Computed values

| formula | space group | system | method | remark | surface energy [J/m2] |
|---|---|---|---|---|---|
| (101)-oriented Ti4CoSn surface | P4/mcc | 8.0 Å thick film | LDA | doubtful: it includes the strain energy of another functional's geometry | 1.70 |
| (010)-oriented HfTi2SiO8 surface | Cmm2 | 9.7 Å thick film | r2SCAN | - | 1.11 |
| (110)-oriented PtNi5 surface | P4/mmm | 3.6 Å thick film | MACE-MPA-0 (machine-learned potential) | - | 2.04 |
| YbPdZn | Pnma | (001) surface, 7.8 Å film | PET-OMat-S (machine-learned potential) | - | 1.20 |
| Ta2WAl | P4/mmm | (110) surface, 9.4 Å film | PBEsol | - | 2.36 |
| (100)-oriented VFePt2 surface | Pmmn | 6.4 Å thick film | SevenNet-l3i5 (machine-learned potential) | - | 1.77 |
| (100)-oriented ScIn3GaN5 surface | Imm2 | 6.9 Å thick film | r²SCAN+D3(BJ)-ATM | doubtful: the cells may differ in a second way, such as a distortion that only some of them made, so their differences needn't come from the stated change | 1.62 |
| (100)-oriented Mn3Co4Ga surface | I4/mmm | 4.0 Å thick film | r²SCAN+rVV10 | doubtful: it includes the strain energy of another functional's geometry | 2.34 |
| (100)-oriented Pt4Si surface | P4/nmm | 3.9 Å thick film | BLYP | doubtful: it includes the strain energy of another functional's geometry | 1.17 |
| (110)-oriented FrK2As surface | Fm-3m | 8.8 Å thick film | HISS | doubtful: it includes the strain energy of another functional's geometry | 0.28 |
| (100)-oriented TiNbGe surface | P4/nmm | 10.8 Å thick film | HISS | doubtful: it includes the strain energy of another functional's geometry | 2.39 |
| (10-11)-oriented MgCoO3 surface | R-3 | 8.1 Å thick film | WC | doubtful: it includes the strain energy of another functional's geometry | 1.96 |
| (110)-oriented BaIn3Bi2 surface | C2/m | 10.6 Å thick film | r²SCAN+SOC | - | 0.34 |
| (001)-oriented V2Mo13 surface | P-1 | 12.7 Å thick film | PBEsol | - | 3.56 |
| (10-10)-oriented Nb6CN2 surface | P-31m | 4.6 Å thick film | r2SCAN | - | 2.66 |
| (001)-oriented NbRuP surface | Pnma | 10.7 Å thick film | LDA | doubtful: it includes the strain energy of another functional's geometry | 3.15 |